First-principles data

Calculations on Sc₄Se₃S (Pm-3m) with SCAN (remark: doubtful: it includes the strain energy of another functional's geometry) yield an energy relative to the composition-weighted average of ScS and ScSe in their Fm-3m forms of 18.39 meV per atom.
Calculations on Sc2SeS (P4/mmm) with optB88-vdW (remark: doubtful: it includes the strain energy of another functional's geometry) yield an energy relative to the composition-weighted average of ScS and ScSe in their Fm-3m forms of 32.64 meV per atom.